DFT results

Formula & Space group & System & Functional & Remark & Result \\
\hline
FeOBr & Pmmn & temperature: 300, grain: 20 & Boltzmann equation in PET-OMat, on a structure that the potential relaxed and DFT didn't & without scattering by spins & average κ_L at 300 K (MLIP, BTE) 7.92 W m-1 K-1; average isotopically pure lattice thermal conductivity at 300 K (BTE, machine-learning potential) 7.98 W m-1 K-1; mean phonon thermal conductivity κ_ph at 300 K and 20 nm grain size from the Boltzmann transport equation with a machine-learned interatomic potential 2.86 W m-1 K-1 \\
MgNiSi2O6 & C2/c & temperature: 300 & Boltzmann equation in PET-OMat, on a structure that the potential relaxed and DFT didn't & without scattering by spins & average κ_L at 300 K (MLIP, BTE) 9.63 W m-1 K-1; κ_ph at 300 K along the most thermally conductive direction, from the BTE using a machine learning potential (MLP) 14.09 W m-1 K-1; Boltzmann-transport lattice thermal conductivity κ_l along the poorest-conducting direction at 300 K from a machine-learned force field 6.23 W m-1 K-1; κ_ph anisotropy ratio (max/min, 300 K, MLFF + BTE) 2.26; average isotopically pure lattice thermal conductivity at 300 K (BTE, machine-learning potential) 9.74 W m-1 K-1; phonon thermal conductivity along a at 300 K from the BTE with MLIP force constants 6.87 W m-1 K-1 \\
Mg3Ga2S6 & R3, No. 146 & temperature: 300 & Boltzmann equation in PET-MAD, on a structure that the potential relaxed and DFT didn't & - & average κ_L at 300 K (MLIP, BTE) 6.74 W m-1 K-1; κ_ph at 300 K along the most thermally conductive direction, from the BTE using a machine learning potential (MLP) 6.77 W m-1 K-1; Boltzmann-transport lattice thermal conductivity κ_l along the poorest-conducting direction at 300 K from a machine-learned force field 6.72 W m-1 K-1; κ_ph anisotropy ratio (max/min, 300 K, MLFF + BTE) 1.01; average isotopically pure lattice thermal conductivity at 300 K (BTE, machine-learning potential) 6.81 W m-1 K-1; mean relative phonon linewidth at 300 K (BTE, machine-learning potential) 1.19 % \\
MgZnTeSe & R3m, No. 160 & temperature: 300 & Boltzmann equation in PET-MAD, on a structure that the potential relaxed and DFT didn't & - & average κ_L at 300 K (MLIP, BTE) 15.48 W m-1 K-1; κ_ph at 300 K along the most thermally conductive direction, from the BTE using a machine learning potential (MLP) 16.51 W m-1 K-1; Boltzmann-transport lattice thermal conductivity κ_l along the poorest-conducting direction at 300 K from a machine-learned force field 13.42 W m-1 K-1; κ_ph anisotropy ratio (max/min, 300 K, MLFF + BTE) 1.23; average isotopically pure lattice thermal conductivity at 300 K (BTE, machine-learning potential) 16.34 W m-1 K-1; mean relative phonon linewidth at 300 K (BTE, machine-learning potential) 0.74 % \\
LiLaCl4 & I41/a, No. 88 & temperature: 300 & Boltzmann equation in PET-MAD, on a structure that the potential relaxed and DFT didn't & - & average κ_L at 300 K (MLIP, BTE) 1.36 W m-1 K-1; κ_ph at 300 K along the most thermally conductive direction, from the BTE using a machine learning potential (MLP) 1.50 W m-1 K-1; Boltzmann-transport lattice thermal conductivity κ_l along the poorest-conducting direction at 300 K from a machine-learned force field 1.28 W m-1 K-1; κ_ph anisotropy ratio (max/min, 300 K, MLFF + BTE) 1.17; average isotopically pure lattice thermal conductivity at 300 K (BTE, machine-learning potential) 1.37 W m-1 K-1; mean relative phonon linewidth at 300 K (BTE, machine-learning potential) 4.30 % \\
AlVO3 & R-3, No. 148 & temperature: 300 & Boltzmann equation in PET-OMat, on a structure that the potential relaxed and DFT didn't & without scattering by spins & average κ_L at 300 K (MLIP, BTE) 17.14 W m-1 K-1; κ_ph at 300 K along the most thermally conductive direction, from the BTE using a machine learning potential (MLP) 19.18 W m-1 K-1; Boltzmann-transport lattice thermal conductivity κ_l along the poorest-conducting direction at 300 K from a machine-learned force field 16.12 W m-1 K-1; κ_ph anisotropy ratio (max/min, 300 K, MLFF + BTE) 1.19; average isotopically pure lattice thermal conductivity at 300 K (BTE, machine-learning potential) 17.15 W m-1 K-1; phonon thermal conductivity along a at 300 K from the BTE with MLIP force constants 16.12 W m-1 K-1 \\
AgInSeS & I212121, No. 24 & temperature: 300 & Boltzmann equation in PET-OMat, on a structure that the potential relaxed and DFT didn't & - & average κ_L at 300 K (MLIP, BTE) 1.02 W m-1 K-1; κ_ph at 300 K along the most thermally conductive direction, from the BTE using a machine learning potential (MLP) 1.12 W m-1 K-1; Boltzmann-transport lattice thermal conductivity κ_l along the poorest-conducting direction at 300 K from a machine-learned force field 0.92 W m-1 K-1; κ_ph anisotropy ratio (max/min, 300 K, MLFF + BTE) 1.22; average isotopically pure lattice thermal conductivity at 300 K (BTE, machine-learning potential) 1.02 W m-1 K-1; mean relative phonon linewidth at 300 K (BTE, machine-learning potential) 4.82 % \\
Cu2CdSnSeS3 & Cm, No. 8 & temperature: 300 & Boltzmann equation in PET-MAD, on a structure that the potential relaxed and DFT didn't & - & average κ_L at 300 K (MLIP, BTE) 4.17 W m-1 K-1; κ_ph at 300 K along the most thermally conductive direction, from the BTE using a machine learning potential (MLP) 4.68 W m-1 K-1; Boltzmann-transport lattice thermal conductivity κ_l along the poorest-conducting direction at 300 K from a machine-learned force field 3.85 W m-1 K-1; κ_ph anisotropy ratio (max/min, 300 K, MLFF + BTE) 1.22; average isotopically pure lattice thermal conductivity at 300 K (BTE, machine-learning potential) 4.21 W m-1 K-1; mean relative phonon linewidth at 300 K (BTE, machine-learning potential) 3.45 % \\